Simulation summary

| Formula | Case | Theory | Remark | Initial-state O 1s binding-energy shift (relative to its element's mean in the defect-free film) [eV] | Initial-state O 1s binding-energy shift (relative to the same atom without the defect) [eV] |
|---|---|---|---|---|---|
| low-density amorphous InGaZnO₄ (5.53 g/cm³) | O atom (bonded to 1 In, 2 Ga and 1 Zn; 2.46 Å from the defect) at interstitial H (charge -1; as H on metal; nearest metals Ga at 1.6 Å, Zn at 2.0 Å, Ga at 2.6 Å, Zn at 3.1 Å and In at 3.2 Å) | r2SCAN meta-GGA | not checked against measurements; a learned potential made the glass; usually not the lowest form at this charge; without the cell's charged background, about 0.2 eV higher per unit of positive charge; with the core hole its sign may differ | 0.02 | -0.66 |